Computed values

SevenNet-0 (machine-learned potential) run on LaBiAl2O6 [P4/mmm] finished: elastic constant C44 = 121.5 GPa
DFT-LDA run on hexagonal Zr2AgC [P6_3/mmc], +0.5% isotropic strain within the (0001) plane finished: density of states within about 0.2 eV of the Fermi level = 0.840 states/eV per atom
r²SCAN run on 2H-SiGe finished: volume = 21.4 Å³ per atom
GGA-PBEsol run on hexagonal SiO2 [P6_222], uniaxial strain ε = -2.4% along [1-100] finished: mean transverse strain = 0.774 %
HSEsol run on CsSrF3 [Pm-3m] finished: theoretical band gap = 8.51 eV
PBE+D3 run on monoclinic In2Ga3P5 [C2] finished: hole mass (harmonic mean over directions) = 0.173 m_e
GGA-PBE run on trigonal Cd3SSeTe [P3m1] (remark: without LO-TO splitting) finished: highest zone-center phonon frequency = 251 cm⁻¹
GGA-PBEsol run on cubic AlIn3P4 [P-43m] finished: density = 4.282 g/cm³, mean distance to the nearest neighbour = 2.444 Å, lattice constant a = 5.770 Å, mean distance from the Al site to its 4 nearest neighbours = 2.389 Å
DFT-LDA run on rhombohedral B2NP [R3m], (0001) biaxial strain, ε_∥ = +2%, ε_⊥ = 0 (remark: without LO-TO splitting) finished: highest zone-center phonon frequency = 985 cm⁻¹
MACE-MPA-0 (machine-learned potential) run on orthorhombic TaNbRu2Co2 [Imm2], uniaxial strain ε = -1.5% along [010] finished: volume = 14.1 Å³ per atom
GGA-PBE run on cubic MnGa2Al [Fm-3m] (remark: not the ground state) finished: net magnetic moment = 0.94 μB per atom
WC run on GeSe, freestanding sheet (remark: doubtful) finished: ionization potential = 6.09 eV
PET-OMat-S (machine-learned potential) run on trigonal Ga3Al2InN6 [P31m] finished: elastic constant C44 = 91.03 GPa, Poisson's ratio (Hill average) = 0.242, Vickers hardness (empirical estimate) = 15.62 GPa, longitudinal speed of sound in a polycrystal = 7.541 km/s, transverse speed of sound in a polycrystal = 4.400 km/s, elastic Debye temperature = 635.3 K
GGA-PBEsol run on WReS2Se2 [P-6m2] finished: density of states within about 0.2 eV of the Fermi level = 0.364 states/eV per atom
HSE06@PBE run on LaLuO3 [P3m1], +0.75% uniaxial strain along [11-20] (remark: doubtful: the k-points may have missed a band edge, or a crossing of bands) finished: theoretical band gap = 6.01 eV [measured: unstrained LaLuO3 (perovskite, Pnma): optical gap 5.6 eV]
GGA-PBEsol run on orthorhombic MgGeO2 [Amm2], at 10 GPa finished: theoretical smallest direct gap = 1.299 eV
GGA-PBEsol run on AlP [Pa-3], on the lattice of AlAs finished: mean distance to the nearest neighbour = 2.363 Å, mean distance from the P site to its 4 nearest neighbours = 2.477 Å
HSE06@PBE run on orthorhombic SnSiO4 [Pmmm], at 5 GPa finished: theoretical band gap = 3.57 eV
TASK run on tetragonal ZnCr2O4 [I4_1/amd] finished: net magnetic moment = 0.00 μB per atom
DFT-LDA run on GdScO3 [P3m1] finished: largest spin moment on one atom = 6.873 μB
DFT-LDA run on orthorhombic YHfCoNi [Pmc2_1], uniaxial strain ε = +2.4% along [100] finished: density of states within about 0.2 eV of the Fermi level = 0.742 states/eV per atom
DFT-LDA run on trigonal HfTiTaN3 [P-3m1], P-3m1 configuration, 0% heteroatomic pairs finished: formation energy = -1.83 eV per atom
GGA-PBEsol run on tetragonal YSc4AlN6 [P4mm], -2% isotropic strain within the (001) plane finished: lattice constant a = 3.125 Å, lattice constant c = 13.68 Å, density = 4.721 g/cm³, mean distance to the nearest neighbour = 2.128 Å, shortest distance from Sc to its first shell of neighbours = 2.056 Å, longest distance from Sc to its first shell of neighbours = 2.340 Å
DFT-LDA run on VSnS2Se2, freestanding sheet (remark: doubtful) finished: net magnetic moment = 0.04 μB per atom